DFT results

PBE+U gives Cs$_4$Co$_2$O$_5$ (#15) a volume of 23.1 Å³/atom.
rev-vdW-DF2 predicts that MoTeSe (#156) has an energy of formation of -0.27 eV/atom.
r²SCAN gives monoclinic hafnium dioxide (remark: doubtful: it includes the strain energy of another functional's geometry) an energy of formation of -3.80 eV/atom. Measurements on HfO2 (P21/c) find a formation enthalpy of -1144.7 kJ/mol (monoclinic, 298 K).
PBE+U gives K$_4$Cu$_3$NiF$_{12}$ (#229) a largest spin moment on one atom of 1.800 μB.
WC predicts that Mn3AlC (Pm-3m) (no spin) has a volume of 10.6 Å³/atom.
TPSS gives D023 HfAl3 (I4/mmm) (+1% biaxial strain in the (110) plane) a density of states within about 0.2 eV of the Fermi level of 0.281 states/eV per atom.
GGA-PBEsol gives a two-dimensional (2D) nanosheet of CrAsSe$_4$ (biaxial in-plane strain ε = -1.5%) a net moment of 0.34 μB/atom.
GFN1-xTB (tight binding) gives 21R-silicon carbide (uniaxially strained by +3% along [1-100]) a hole mass (harmonic mean over directions) of 0.851 m_e. When unstrained SiC (α, hexagonal, P63mc) is measured, the hole mass is 1 m_e.
r2SCAN+D4 predicts that ZnSCl (#11) has a calculated band gap of 0.00 eV.
HSE06@PBE predicts that BaAg$_2$S$_2$ (#164) has a calculated band gap of 1.98 eV.
GGA-PBEsol gives Ga4P3As (I-42m) an elastic constant C13 of 57.18 GPa, an elastic constant C33 of 128.1 GPa, an elastic constant C44 of 64.37 GPa, a Poisson's ratio (Hill average) of 0.241, a Vickers hardness (empirical estimate) of 7.650 GPa and a longitudinal speed of sound in a polycrystal of 5.753 km/s.
PET-OMAD-S (machine-learned potential) predicts that Pt3Sn7 (Im-3m) has an energy of formation of -0.34 eV/atom.